Calculated properties

crystal & symmetry & case & method & surface energy γ [J/m2] \\
\hline
BaAg2InSn & Imm2, #44 & (010) face, t_film = 9.6 Å & PET-MAD-S 1.6 (machine-learned potential) & 0.75 \\